DFT results

When an O atom (neighbours Ga at 1.84 Å (which has 4 O), Ga at 1.86 Å (4 O), Zn at 2.22 Å (5 O)) in amorphous InGaZnO4 of low density (5.53 g/cm³) (defect-free, quenched sample 1, 1 eV broadening, energy scale calibrated to ZnO's measured peak) is calculated with LAK with a full core hole on r2SCAN geometries (remark: such values missed their lab check; a learned potential made the glass), the rising-edge energy at 0.25 Mb in the O K-edge absorption spectrum is 532.32 eV, the centre of gravity of the oxygen K-edge X-ray absorption spectrum over 528–548 eV is 538.41 eV, the energy position of peak 1 of 3 in the O K-edge X-ray absorption near-edge structure is 534.9 eV, the O K-edge XAS peak position (peak 2 of 3) is 540.0 eV and the O K-edge photoabsorption peak location (no. 3 of 3) is 546.1 eV.